Computed values

MnV$_{11}$N$_6$H$_2$ [Pm]; r2SCAN+DMFT at 600 K; relative DMFT spectral weight of the magnetic ions at the poorer gap edge (taken as 0 for no gap or a gap set by a wide band): 0.00 %